First-principles data

MnAs (1 0 0) surface in Pnma, No. 62, 10.8 Å film
functional: PBEsol
mean nearest-neighbour distance: 2.389 Å
separation of the film's two opposite outermost atomic planes: 10.73 Å
minimum nearest-neighbour distance: 2.348 Å

rhombohedral CsGeCl₃ (11-20) surface, 3.9 Å film
functional: r2SCAN
mean nearest-neighbour distance: 2.573 Å
separation of the film's two opposite outermost atomic planes: 3.364 Å
minimum nearest-neighbour distance: 2.333 Å

Al₂O₃ (0 1 0) surface in Pbcn, No. 60, 9.6 Å film
functional: PBEsol
mean nearest-neighbour distance: 1.846 Å
separation of the film's two opposite outermost atomic planes: 9.171 Å
minimum nearest-neighbour distance: 1.741 Å

CsCl-type TiCo (1 1 0) surface, 6.3 Å film
functional: PBE
mean nearest-neighbour distance: 2.497 Å
separation of the film's two opposite outermost atomic planes: 4.292 Å
minimum nearest-neighbour distance: 2.404 Å

zinc-blende AlAs in F-43m, (110) surface, 4.1 Å film
functional: PBE
mean nearest-neighbour distance: 2.416 Å
separation of the film's two opposite outermost atomic planes: 2.487 Å
minimum nearest-neighbour distance: 2.416 Å

Y₃Au₂, (100) film, about 8 Å thick, with Ag for the outermost Au
functional: PBEsol
mean nearest-neighbour distance: 2.910 Å
vertical distance between the top and bottom atoms: 6.093 Å
minimum distance d_min from a substitution site to any atom in the rest of the slab: 2.932 Å

Sb₂Te₃ (1 0 0) surface in Immm, No. 71, 6.5 Å film
functional: PBEsol
mean nearest-neighbour distance: 2.963 Å
separation of the film's two opposite outermost atomic planes: 5.748 Å
minimum nearest-neighbour distance: 2.824 Å

AlCu (11-20) surface in R-3m, No. 166, 5.5 Å film
functional: PBEsol
mean nearest-neighbour distance: 2.473 Å
separation of the film's two opposite outermost atomic planes: 4.049 Å
minimum nearest-neighbour distance: 2.434 Å